Relaxed structures from a DFT study of interstitial O near the interface of Al2O3 on Al0.25Ga0.75N(0001)

They can include metastable forms and reference structures, such as a clean host or a free molecule. Learned potentials proposed many of the starting structures, and made any amorphous part.

A periodic cell (Al71Ga56H4N75O80, charge +1, net moment 1 μB), relaxed in r2SCAN:
286
Lattice="11.4785 0 0 -0.4415 11.47 0 -0.3357 -0.4538 23.5157" pbc="T T T"
N 3.488 0.88 0.019
N 5.575 3.17 0.036
N 8.717 2.394 0.147
N 2.526 3.992 0.126
N 10.942 4.792 0.113
N 7.836 5.489 0.063
N 0.797 10.085 0.06
N 0.353 1.679 0.193
N 4.711 6.283 0.195
N 6.918 8.587 0.183
N 6.533 0.159 0.314
N 1.731 7.073 0.268
N 10.033 7.839 0.328
N 3.944 9.323 0.254
N 9.108 10.916 0.329
Al 5.171 1.452 0.723
Ga 2.178 2.172 0.72
Ga 10.469 3.002 0.74
Ga 7.345 3.713 0.68
Ga 4.321 4.458 0.757
Ga 1.213 5.248 0.797
Ga 9.564 5.994 0.805
Ga 6.535 6.758 0.774
Al 3.482 7.562 0.831
Ga 0.35 8.342 0.839
Ga 2.561 10.616 0.753
Ga 10.95 11.335 0.795
Al 8.28 0.715 0.875
Ga 8.661 9.088 0.897
Al 5.663 9.83 0.851
N 5.166 1.381 2.674
N 2.147 2.156 2.703
N 10.507 2.959 2.698
N 7.394 3.716 2.684
N 4.311 4.478 2.72
N 6.518 6.788 2.732
N 3.391 7.54 2.72
N 5.659 9.882 2.738
N 2.545 10.655 2.722
N 10.939 11.363 2.74
N 8.235 0.675 2.757
N 1.231 5.291 2.752
N 9.604 6.001 2.761
N 0.386 8.29 2.782
N 8.718 9.082 2.816
Al 6.501 0.17 3.327
Al 3.438 0.918 3.326
Ga 0.354 1.687 3.337
Ga 8.729 2.465 3.347
Ga 5.636 3.186 3.305
Ga 2.543 3.969 3.325
Ga 7.825 5.49 3.349
Ga 4.748 6.269 3.34
Ga 3.87 9.342 3.317
Ga 10.943 4.734 3.37
Al 1.675 7.031 3.359
Ga 10.06 7.794 3.368
Ga 6.947 8.568 3.396
Ga 0.791 10.099 3.368
Ga 9.157 10.883 3.384
N 6.525 0.158 5.232
N 3.401 0.873 5.267
N 0.302 1.706 5.305
N 8.78 2.461 5.315
N 5.646 3.204 5.27
N 2.543 3.969 5.285
N 10.923 4.686 5.336
N 7.806 5.528 5.308
N 4.795 6.291 5.303
N 1.659 7.018 5.261
N 10.023 7.82 5.323
N 3.848 9.351 5.268
N 0.801 10.102 5.314
N 9.169 10.827 5.345
N 6.985 8.548 5.353
Al 2.536 10.566 5.847
Ga 11.386 -0.097 5.949
Ga 8.285 0.666 5.921
Ga 5.199 1.421 5.859
Ga 2.077 2.196 5.897
Al 10.499 2.942 5.945
Ga 7.416 3.721 5.912
Ga 4.32 4.489 5.881
Ga 1.215 5.241 5.936
Ga 9.601 6.008 5.905
Al 6.529 6.791 5.898
Ga 3.427 7.551 5.892
Ga 0.333 8.302 5.912
Al 8.73 9.072 5.919
Ga 5.629 9.849 5.899
N 2.546 10.508 7.74
N 5.171 1.432 7.838
N 4.275 4.47 7.833
N 6.535 6.797 7.79
N 3.432 7.583 7.847
N 8.752 9.087 7.821
N -0.049 -0.062 7.923
N 8.28 0.692 7.891
N 2.067 2.213 7.912
N 10.506 2.881 7.866
N 7.44 3.683 7.873
N 1.249 5.202 7.918
N 9.614 5.99 7.851
N 0.333 8.283 7.864
N 5.577 9.864 7.859
Ga 3.387 0.849 8.162
Ga 5.635 3.224 8.444
Ga 4.765 6.277 8.399
Ga 6.962 8.608 8.431
Al 3.858 9.327 8.443
Ga 6.499 0.174 8.502
Al 8.752 2.434 8.466
Al 2.577 3.964 8.478
Ga 10.903 4.704 8.496
Ga 7.84 5.513 8.457
Ga 1.674 7.034 8.48
Ga 10.044 7.77 8.49
Ga 0.786 10.052 8.51
Ga 9.196 10.871 8.492
Al 0.344 1.674 8.552
O 3.163 0.339 10.057
N 4.792 6.261 10.32
N 3.865 9.321 10.35
N 8.78 2.459 10.359
N 5.654 3.312 10.388
N 2.647 4.051 10.395
N 7.82 5.554 10.409
N 10.029 7.737 10.44
N 6.936 8.707 10.368
N 9.228 10.881 10.443
N 6.456 0.199 10.476
N 0.32 1.691 10.524
N 10.867 4.693 10.475
N 1.683 7.043 10.459
N 0.785 9.961 10.489
N 3.48 1.354 10.896
Ga 7.45 3.754 10.93
Ga 1.204 5.251 10.883
Al 4.404 4.575 10.999
Ga 6.511 6.876 10.957
Ga 3.504 7.521 10.969
Ga 8.743 9.105 10.997
Al 5.582 9.891 10.997
Ga 8.308 0.666 11.073
Al 10.447 2.937 11.065
Ga 0.283 8.204 11.138
Al 2.487 10.301 11.124
Ga -0.05 -0.198 11.192
Ga 5.368 1.611 11.187
Ga 1.943 2.456 11.221
Ga 9.532 6.006 11.181
H 8.279 0.666 12.607
O 1.148 5.047 12.713
O 6.592 7.363 12.721
O 5.307 9.92 12.73
O 7.357 3.395 12.766
O 4.756 4.789 12.756
O 3.853 7.469 12.779
O 9.073 8.965 12.818
O 2.592 10.787 12.832
O 10.407 3.01 12.887
O 4.815 2.082 12.953
O 8.999 6.113 13.013
O 0.229 7.894 13.047
O -0.237 10.747 12.995
O 1.863 2.546 13.097
Al 8.152 7.658 13.56
Al 5.73 3.467 13.687
Al 0.467 3.672 13.741
Al 5.306 8.306 13.702
Al 8.771 2.872 13.777
Al 3.982 6.034 13.826
Al 0.842 6.412 13.803
Al 4.145 10.77 13.848
Al 3.346 2.233 14.034
Al 10.571 9.2 13.957
Al 1.134 11.175 14.195
O 8.704 1.291 14.62
O -0.354 5.348 14.596
O 2.4 6.179 14.675
O 5.579 0.391 14.84
Al 9.333 5.717 14.807
O 6.966 8.579 14.755
O 3.141 0.67 14.925
O 4.161 3.627 14.872
O 5.105 6.795 14.917
O 4.214 9.32 14.861
O 9.613 7.608 14.986
O 0.454 0.817 15.084
O 6.714 2.934 15.116
O 9.049 3.965 15.082
O 0.76 9.66 15.117
O 9.481 10.206 15.116
Al 10.176 0.459 15.276
Al 7.069 1.097 15.456
O 0.85 3.384 15.453
O 7.52 5.858 15.516
Al 8.007 9.559 15.852
Al 6.514 7.248 16.016
Al 7.513 4.158 16.218
Al 4.553 0.756 16.373
Al -0.129 4.756 16.369
Al 2.345 6.364 16.447
O 7.295 11.033 16.43
Al 0.547 1.949 16.582
Al 4.359 3.892 16.624
Al 4.027 9.039 16.558
O 2.513 8.113 16.74
O 10.307 1.3 16.795
O 9.739 5.705 16.823
Al 0.991 9.129 16.779
O 0.719 6.176 16.878
Al 9.654 7.487 16.92
O 7.99 8.175 16.977
O 6.168 1.356 17.057
O 3.815 2.271 17.105
O 5.31 7.957 17.221
O 5.939 4.449 17.254
O 3.258 5.129 17.313
O 10.804 8.801 17.299
O 3.958 10.67 17.3
O -0.218 3.424 17.584
O 8.494 3.718 17.692
Al 7.175 0.303 17.957
O 1.523 1.333 17.998
Al 9.613 2.399 17.981
O 1.571 9.818 18.363
Al 9.075 5.265 18.581
O 8.49 1.126 18.678
Al 3.248 2.232 18.793
O 9.727 7.13 18.867
Al 5.065 7.587 18.946
Al 10.276 9.22 18.981
Al 1.523 -0.078 19.109
Al 5.885 4.557 19.085
O 5.902 10.711 19.095
O 2.097 3.595 19.212
O 8.678 10.03 19.207
Al 4.086 10.577 19.225
O -0.631 10.932 19.183
Al 2.919 5.223 19.26
O 4.64 5.929 19.321
O 3.742 8.739 19.263
Al 0.274 3.375 19.361
O 1.683 6.568 19.36
O 3.399 0.532 19.47
O 10.567 2.063 19.503
O 4.771 3.193 19.515
O 10.636 4.855 19.516
Al 1.947 8.373 19.525
Al 9.85 0.396 19.579
O 7.527 5.139 19.586
Al -0.18 6.586 19.705
Al 7.106 9.603 19.724
O 6.498 8.009 19.801
O 0.121 8.44 19.952
O 1.58 -0.342 21.023
O 6.703 1.986 21.209
O 0.542 3.533 21.23
O 3.032 5.037 21.18
O 3.982 10.533 21.195
O 9.288 0.523 21.299
O 2.046 8.588 21.346
O 3.399 2.202 21.435
Al 5.214 2.841 21.41
O 5.785 4.668 21.404
O 8.924 3.763 21.471
Al 7.584 5.044 21.518
O 10.819 6.298 21.468
O 7.224 9.674 21.495
Al 3.178 0.377 21.553
O 8.013 6.84 21.607
O 4.818 7.558 21.595
O 10.012 9.196 21.617
Al 0.469 9.516 21.626
Al 10.582 4.47 21.712
Al 8.322 2.033 21.764
Al 2.233 3.552 21.761
Al 4.463 5.81 21.84
Al 6.619 7.989 21.752
Al 3.667 8.921 21.903
Al 9.62 7.46 22.017
Al 8.736 10.39 22.027
H 0.015 1.207 22.687
H 6.226 -0.31 22.803
H 1.357 6.638 22.763

A periodic cell (Al71Ga56H4N75O80, charge +1, net moment 1 μB), relaxed in r2SCAN:
286
Lattice="11.4785 0 0 -0.4415 11.47 0 -0.3357 -0.4538 23.5157" pbc="T T T"
N 3.491 0.889 0.02
N 5.577 3.181 0.043
N 2.528 4.004 0.127
N 10.945 4.799 0.114
N 7.839 5.499 0.066
N 0.801 10.094 0.064
N 0.356 1.688 0.198
N 8.72 2.403 0.15
N 4.709 6.295 0.204
N 6.918 8.597 0.188
N 6.535 0.169 0.319
N 1.733 7.087 0.278
N 10.037 7.85 0.329
N 3.947 9.332 0.258
N 9.114 10.926 0.333
Al 5.174 1.463 0.726
Ga 2.181 2.183 0.722
Ga 10.472 3.011 0.744
Ga 7.348 3.724 0.682
Ga 4.322 4.469 0.763
Ga 1.216 5.261 0.799
Ga 9.567 6.005 0.805
Ga 6.537 6.768 0.778
Al 3.484 7.578 0.844
Ga 0.351 8.358 0.85
Ga 2.564 10.628 0.76
Ga 10.956 11.345 0.803
Al 8.283 0.725 0.878
Ga 8.664 9.098 0.9
Al 5.664 9.842 0.859
N 5.17 1.403 2.676
N 2.151 2.179 2.703
N 10.513 2.979 2.702
N 7.399 3.738 2.684
N 4.314 4.503 2.725
N 6.521 6.811 2.736
N 3.394 7.571 2.733
N 5.658 9.902 2.747
N 2.55 10.679 2.725
N 10.948 11.382 2.75
N 8.241 0.693 2.759
N 1.235 5.317 2.755
N 9.609 6.025 2.762
N 0.39 8.319 2.793
N 8.722 9.103 2.818
Al 6.505 0.192 3.331
Al 3.442 0.942 3.331
Ga 0.361 1.709 3.345
Ga 8.734 2.486 3.346
Ga 5.64 3.209 3.303
Ga 2.545 3.991 3.327
Ga 7.83 5.515 3.348
Ga 4.751 6.297 3.343
Ga 3.867 9.375 3.341
Ga 10.946 4.757 3.368
Al 1.678 7.058 3.367
Ga 10.065 7.819 3.375
Ga 6.949 8.592 3.401
Ga 0.805 10.127 3.392
Ga 9.164 10.903 3.388
N 6.53 0.188 5.235
N 3.409 0.913 5.262
N 0.313 1.737 5.312
N 8.786 2.49 5.312
N 5.652 3.24 5.265
N 2.544 4.002 5.287
N 10.925 4.72 5.333
N 7.812 5.564 5.306
N 4.797 6.335 5.306
N 1.662 7.057 5.268
N 10.032 7.857 5.331
N 3.839 9.403 5.3
N 0.827 10.144 5.346
N 9.178 10.856 5.348
N 6.989 8.583 5.357
Ga 8.291 0.695 5.918
Ga 5.198 1.454 5.86
Ga 2.095 2.221 5.911
Al 10.506 2.975 5.939
Ga 7.424 3.754 5.899
Ga 4.324 4.528 5.867
Ga 1.216 5.278 5.93
Ga 9.607 6.043 5.904
Al 6.534 6.827 5.899
Ga 3.428 7.596 5.903
Ga 0.343 8.345 5.926
Al 8.734 9.105 5.925
Ga 5.631 9.882 5.91
Al 2.551 10.641 5.913
Ga -0.086 -0.065 5.96
N 5.197 1.483 7.814
N 4.279 4.522 7.814
N 9.621 6.034 7.849
N 6.541 6.837 7.791
N 8.753 9.125 7.828
N 2.57 10.625 7.841
N -0.045 -0.028 7.932
N 8.291 0.722 7.889
N 2.067 2.271 7.911
N 10.507 2.922 7.857
N 7.455 3.726 7.86
N 1.243 5.259 7.908
N 3.431 7.64 7.861
N 0.342 8.341 7.88
N 5.576 9.897 7.87
Ga 3.43 0.958 8.354
Ga 5.647 3.275 8.402
Ga 7.848 5.552 8.449
Ga 4.769 6.323 8.389
Ga 6.964 8.647 8.441
Ga 6.506 0.209 8.482
Al 0.342 1.715 8.537
Al 8.756 2.468 8.453
Al 2.576 4.029 8.453
Ga 10.905 4.742 8.489
Ga 1.673 7.082 8.487
Ga 10.049 7.812 8.491
Al 3.855 9.383 8.48
Ga 0.804 10.107 8.547
Ga 9.204 10.905 8.503
N 3.41 1.339 10.318
N 8.778 2.481 10.345
N 5.641 3.348 10.348
N 4.804 6.291 10.311
N 2.648 4.137 10.363
N 7.818 5.573 10.402
N 10.017 7.762 10.441
N 6.93 8.742 10.381
N 3.852 9.357 10.38
N 6.431 0.222 10.46
N 0.327 1.719 10.498
N 10.865 4.719 10.469
N 1.68 7.085 10.468
N 0.799 9.995 10.517
N 9.229 10.91 10.459
Ga 7.448 3.771 10.917
Ga 1.197 5.291 10.881
Ga 6.518 6.903 10.95
Al 10.453 2.954 11.049
Al 4.399 4.608 10.982
Ga 3.515 7.53 10.968
Ga 8.737 9.134 11.015
Al 5.568 9.918 11.023
Ga 8.298 0.697 11.064
Ga 5.327 1.639 11.078
Ga 1.989 2.501 11.092
Ga 0.261 8.223 11.149
Ga -0.042 -0.167 11.22
Ga 9.53 6.021 11.182
O 3.122 0.437 11.282
Al 2.462 10.151 11.338
H 8.237 0.688 12.596
O 7.34 3.37 12.738
O 4.743 4.765 12.744
O 1.151 5.035 12.703
O 6.596 7.349 12.72
O 4.763 2.042 12.825
O 3.873 7.465 12.778
O 9.062 8.947 12.829
O 5.288 9.915 12.755
O 10.402 2.993 12.869
O 1.882 2.52 12.985
O 9 6.094 13.013
O 0.209 7.864 13.043
O -0.262 10.722 13.013
O 2.51 10.348 13.094
Al 5.705 3.407 13.644
Al 8.151 7.632 13.565
Al 0.482 3.635 13.697
Al 5.328 8.285 13.719
Al 8.756 2.845 13.763
Al 3.991 6.026 13.808
Al 0.842 6.391 13.804
Al 4.111 10.692 13.923
Al 3.325 2.164 13.959
Al 10.55 9.152 13.989
Al 1.132 11.046 14.223
O 8.713 1.258 14.607
O -0.351 5.32 14.587
O 2.412 6.159 14.659
O 5.565 0.388 14.826
O 4.166 3.516 14.835
Al 9.341 5.692 14.81
O 6.976 8.54 14.762
O 3.148 0.613 14.865
O 5.118 6.743 14.918
O 4.308 9.268 14.939
O 9.617 7.586 14.99
O 0.486 0.748 15.104
O 6.723 2.899 15.071
O 9.045 3.939 15.066
O 9.464 10.179 15.132
O 0.684 9.563 15.151
Al 10.193 0.427 15.262
Al 7.073 1.066 15.437
O 0.86 3.338 15.409
O 7.533 5.835 15.523
Al 7.996 9.533 15.864
Al 6.513 7.213 16.024
Al 7.511 4.125 16.194
Al -0.11 4.734 16.348
Al 4.565 0.747 16.37
Al 2.368 6.343 16.431
O 7.269 11.004 16.426
Al 0.561 1.918 16.567
Al 4.351 3.849 16.586
Al 4.042 9.013 16.619
O 10.312 1.291 16.771
O 9.756 5.681 16.818
O 0.737 6.161 16.848
O 2.523 8.088 16.753
Al 0.973 9.062 16.803
Al 9.645 7.46 16.932
O 6.178 1.354 17.042
O 7.984 8.149 16.987
O 3.806 2.24 17.102
O 5.932 4.405 17.221
O 5.32 7.911 17.244
O 3.264 5.092 17.288
O 10.788 8.768 17.331
O 3.961 10.667 17.311
O -0.194 3.407 17.564
O 8.495 3.698 17.677
Al 7.172 0.295 17.95
O 1.524 1.315 18
Al 9.62 2.383 17.96
O 1.565 9.792 18.368
Al 9.077 5.241 18.574
O 8.497 1.11 18.661
Al 3.25 2.217 18.793
O 9.715 7.093 18.876
Al 5.885 4.531 19.05
Al 5.073 7.567 18.968
Al 10.271 9.21 19
Al 1.524 -0.096 19.109
O 5.903 10.713 19.101
O 2.103 3.581 19.21
O 8.675 10.021 19.212
Al 4.09 10.572 19.237
O -0.632 10.919 19.192
Al 2.924 5.207 19.253
O 4.644 5.904 19.307
O 3.748 8.729 19.254
Al 0.28 3.36 19.351
O 1.683 6.552 19.352
O 3.398 0.521 19.478
O 10.568 2.054 19.487
O 4.776 3.177 19.51
O 10.642 4.833 19.509
Al 1.948 8.356 19.531
Al 9.85 0.39 19.577
O 7.518 5.118 19.574
Al -0.185 6.567 19.706
Al 7.105 9.605 19.734
O 6.502 8.009 19.816
O 0.117 8.418 19.961
O 1.584 -0.352 21.025
O 6.702 1.982 21.215
O 0.543 3.52 21.228
O 3.034 5.034 21.177
O 3.983 10.526 21.198
O 9.289 0.526 21.297
O 2.05 8.579 21.348
O 3.402 2.201 21.437
Al 5.216 2.843 21.412
O 5.782 4.665 21.418
O 8.923 3.763 21.47
Al 7.579 5.042 21.512
O 10.814 6.285 21.467
O 7.227 9.677 21.505
Al 3.179 0.376 21.555
O 8.013 6.838 21.607
O 4.817 7.553 21.592
O 10.014 9.195 21.616
Al 0.472 9.512 21.632
Al 10.584 4.46 21.712
Al 8.322 2.034 21.768
Al 2.234 3.55 21.761
Al 6.621 7.99 21.759
Al 4.461 5.806 21.851
Al 3.668 8.918 21.911
Al 9.622 7.456 22.017
Al 8.741 10.394 22.031
H 0.016 1.212 22.691
H 6.228 -0.301 22.808
H 1.362 6.656 22.773

A periodic cell (Al71Ga56H4N75O80, charge +1, net moment 1 μB), relaxed in r2SCAN:
286
Lattice="11.4785 0 0 -0.4415 11.47 0 -0.3357 -0.4538 23.5157" pbc="T T T"
N 3.493 0.889 0.015
N 5.581 3.179 0.04
N 8.728 2.399 0.146
N 2.533 4 0.124
N 10.955 4.793 0.11
N 7.851 5.489 0.06
N 0.803 10.092 0.061
N 0.36 1.683 0.197
N 4.715 6.288 0.192
N 6.927 8.591 0.19
N 6.538 0.163 0.322
N 1.74 7.079 0.271
N 10.052 7.839 0.319
N 3.951 9.331 0.259
N 9.12 10.924 0.322
Al 5.174 1.462 0.718
Ga 2.184 2.181 0.72
Ga 10.479 3.006 0.742
Ga 7.354 3.714 0.677
Ga 2.564 10.628 0.749
Ga 4.325 4.465 0.759
Ga 1.223 5.254 0.799
Ga 9.578 5.997 0.798
Ga 6.543 6.75 0.756
Al 3.491 7.569 0.83
Ga 0.364 8.351 0.841
Ga 10.96 11.341 0.8
Al 8.291 0.721 0.867
Ga 8.684 9.093 0.876
Al 5.67 9.834 0.857
N 8.248 0.68 2.749
N 5.167 1.396 2.667
N 2.154 2.168 2.702
N 10.518 2.965 2.703
N 7.401 3.712 2.684
N 4.317 4.489 2.727
N 6.528 6.768 2.711
N 3.402 7.553 2.724
N 2.547 10.674 2.717
N 10.95 11.371 2.749
N 1.243 5.302 2.758
N 9.619 6.006 2.755
N 0.408 8.303 2.788
N 8.755 9.088 2.792
N 5.669 9.884 2.76
Al 6.507 0.202 3.301
Al 3.442 0.934 3.333
Ga 0.368 1.696 3.348
Ga 8.742 2.469 3.347
Ga 5.639 3.195 3.313
Ga 2.55 3.974 3.337
Ga 7.844 5.483 3.34
Ga 4.757 6.28 3.339
Ga 6.995 8.536 3.33
Ga 3.848 9.359 3.307
Ga 10.956 4.74 3.37
Al 1.69 7.04 3.369
Ga 10.088 7.795 3.363
Ga 0.805 10.113 3.389
Ga 9.166 10.888 3.379
N 6.52 0.195 5.214
N 3.406 0.897 5.263
N 0.316 1.716 5.314
N 8.788 2.458 5.318
N 5.645 3.213 5.282
N 2.549 3.974 5.297
N 10.939 4.695 5.337
N 7.831 5.515 5.299
N 4.805 6.321 5.309
N 1.686 7.035 5.276
N 10.065 7.818 5.319
N 7.053 8.5 5.271
N 3.833 9.394 5.283
N 0.824 10.125 5.342
N 9.166 10.83 5.344
Ga 5.681 9.825 5.612
Ga 8.28 0.668 5.917
Ga 5.169 1.434 5.9
Ga 2.096 2.195 5.946
Al 10.51 2.951 5.941
Ga 7.421 3.716 5.909
Ga 4.32 4.513 5.882
Ga 1.23 5.253 5.941
Ga 9.62 6.011 5.908
Al 6.555 6.774 5.878
Ga 3.444 7.589 5.913
Ga 0.364 8.321 5.93
Al 8.77 9.061 5.898
Al 2.541 10.64 5.927
Ga 11.384 -0.083 5.955
N 5.984 9.553 7.494
N 4.254 4.54 7.83
N 6.57 6.724 7.778
N 8.856 9.064 7.806
N 2.481 10.643 7.839
N -0.099 -0.036 7.92
N 8.258 0.693 7.899
N 5.123 1.515 7.864
N 2.046 2.242 7.931
N 10.5 2.903 7.858
N 7.439 3.666 7.872
N 1.256 5.231 7.924
N 9.633 5.996 7.859
N 3.451 7.666 7.882
N 0.382 8.313 7.887
Ga 5.604 3.307 8.447
Ga 4.771 6.326 8.425
O 5.194 10.24 8.36
Ga 3.365 0.947 8.54
Al 8.77 2.451 8.471
Al 2.568 3.981 8.487
Ga 10.92 4.711 8.509
Ga 7.874 5.464 8.475
Ga 1.686 7.038 8.518
Ga 10.123 7.756 8.516
Ga 7.185 8.417 8.469
Ga 9.179 10.867 8.515
Al 0.323 1.694 8.552
Al 3.586 9.382 8.615
Ga 0.735 10.113 8.552
Ga 6.52 0.52 8.674
N 4.76 6.298 10.341
N 6.926 8.698 10.343
N 8.773 2.464 10.356
N 5.593 3.287 10.385
N 2.649 3.989 10.398
N 7.812 5.531 10.423
N 3.351 0.898 10.512
N 0.291 1.685 10.502
N 10.873 4.695 10.481
N 1.681 7.03 10.49
N 10.057 7.753 10.461
N 3.771 9.409 10.46
N 0.82 10.054 10.518
N 9.194 10.88 10.456
N 6.455 0.267 10.567
Ga 7.399 3.713 10.937
Ga 1.227 5.203 10.906
Al 4.375 4.58 10.999
Ga 6.497 6.853 10.977
Ga 3.469 7.579 11.036
Ga 8.745 9.105 11.022
Al 5.565 9.914 10.967
Ga 8.305 0.697 11.131
Ga 5.081 1.559 11.106
Ga 2.064 2.247 11.092
Al 10.454 2.936 11.062
Ga -0.082 -0.173 11.211
Ga 9.54 6.003 11.193
Ga 0.329 8.259 11.168
Al 2.502 10.622 11.181
H 8.417 0.691 12.654
O 4.759 4.783 12.746
O 1.166 5.014 12.732
O 6.615 7.348 12.726
O 5.346 9.884 12.718
O 7.327 3.349 12.763
O 3.873 7.451 12.817
O 9.072 8.96 12.833
O 4.697 2.069 12.894
O 10.396 2.991 12.881
O 1.849 2.454 13
O 9.009 6.102 13.018
O -0.243 10.74 13.003
O 2.591 10.811 12.963
O 0.239 7.889 13.064
Al 8.17 7.643 13.579
Al 5.683 3.418 13.651
Al 0.492 3.599 13.695
Al 5.331 8.267 13.712
Al 8.758 2.85 13.764
Al 3.985 6 13.849
Al 0.837 6.387 13.808
Al 4.195 10.71 13.832
Al 3.278 2.228 14.036
Al 10.579 9.206 13.973
Al 1.133 11.194 14.223
O 8.665 1.289 14.648
O -0.361 5.335 14.6
O 2.398 6.177 14.683
O 5.519 0.409 14.817
Al 9.336 5.697 14.817
O 6.97 8.555 14.763
O 4.119 3.632 14.852
O 5.116 6.759 14.933
O 4.261 9.295 14.873
O 3.05 0.763 15.048
O 9.614 7.601 14.991
O 0.407 0.825 15.062
O 6.656 2.929 15.108
O 9.02 3.947 15.067
O 0.743 9.676 15.137
O 9.463 10.199 15.127
Al 10.144 0.454 15.285
O 0.881 3.364 15.418
Al 7.019 1.094 15.452
O 7.53 5.855 15.523
Al 7.993 9.549 15.861
Al 6.516 7.231 16.031
Al 7.492 4.147 16.198
Al -0.108 4.748 16.349
Al 4.483 0.774 16.365
Al 2.345 6.375 16.45
O 7.249 11.016 16.42
Al 0.55 1.936 16.564
Al 4.348 3.905 16.606
Al 4.033 9.04 16.568
O 2.511 8.123 16.741
O 10.303 1.283 16.805
O 9.747 5.694 16.818
Al 0.989 9.137 16.789
O 0.723 6.169 16.885
Al 9.657 7.479 16.919
O 6.131 1.346 17.047
O 7.99 8.167 16.988
O 3.815 2.306 17.136
O 5.93 4.457 17.245
O 5.311 7.952 17.231
O 3.263 5.147 17.317
O 10.805 8.795 17.306
O 3.941 10.674 17.298
O -0.21 3.415 17.556
O 8.482 3.713 17.678
Al 7.148 0.302 17.946
O 1.51 1.333 17.999
Al 9.599 2.394 17.966
O 1.57 9.823 18.375
Al 9.079 5.256 18.566
O 8.472 1.119 18.665
Al 3.27 2.25 18.818
O 9.728 7.121 18.866
Al 5.066 7.589 18.953
Al 10.274 9.219 18.983
Al 1.517 -0.07 19.11
Al 5.891 4.559 19.072
O 5.891 10.711 19.095
O 2.103 3.601 19.216
O 8.675 10.028 19.208
Al 4.076 10.58 19.219
O -0.636 10.931 19.19
Al 0.277 3.363 19.34
Al 2.92 5.232 19.256
O 4.646 5.929 19.333
O 3.741 8.739 19.268
O 1.686 6.574 19.36
O 3.398 0.54 19.475
O 10.549 2.069 19.489
O 4.79 3.197 19.533
O 10.645 4.846 19.501
Al 1.945 8.376 19.531
Al 9.84 0.397 19.563
O 7.531 5.136 19.582
Al -0.177 6.579 19.693
Al 7.102 9.611 19.725
O 6.499 8.014 19.808
O 0.119 8.437 19.955
O 1.58 -0.336 21.025
O 6.709 1.988 21.222
O 0.544 3.518 21.223
O 3.031 5.045 21.18
O 3.981 10.538 21.196
O 9.291 0.528 21.291
O 3.404 2.21 21.433
Al 5.224 2.851 21.413
O 5.793 4.676 21.418
O 2.047 8.593 21.352
Al 3.18 0.384 21.547
O 8.932 3.766 21.468
Al 7.592 5.046 21.51
O 10.824 6.289 21.458
O 7.227 9.681 21.498
O 8.018 6.844 21.609
O 4.822 7.566 21.602
O 10.017 9.197 21.617
Al 0.47 9.522 21.625
Al 10.591 4.464 21.704
Al 8.332 2.037 21.761
Al 2.234 3.556 21.755
Al 4.466 5.815 21.834
Al 6.624 7.994 21.752
Al 3.67 8.928 21.904
Al 9.632 7.457 22.007
Al 8.744 10.396 22.018
H 0.021 1.207 22.691
H 6.229 -0.312 22.81
H 1.365 6.642 22.766
